crystal	space group	system	theory	formation energy [eV per atom]
ThScPt2	Fm-3m	-	r2SCAN meta-GGA	-1.10
PaZrOs	I4mm	-	r2SCAN meta-GGA	-0.17
Y2Cr2C3	C2/m	-	r2SCAN meta-GGA	-0.32
HfPdAuAl	P42/mmc	without spin polarization	r2SCAN meta-GGA	-0.68
YNiSi	P-6m2	-	GGA-PBEsol	-0.83
MgV2Se3	P63/mcm	-	r²SCAN+rVV10	-1.18
GaNbO2	P21/m	-	r2SCAN meta-GGA	-1.98
In2HfGeTe6	P3	-	r²SCAN+rVV10	-0.46
Mg3Mo	Cmcm	-	r2SCAN meta-GGA	0.26
KMn3CuAs3	P4mm	-	r2SCAN meta-GGA	-0.45
FePd2Be3	P4/mmm	-	r2SCAN meta-GGA	-0.35
MnFeSn	Cmcm	-	r2SCAN meta-GGA	0.10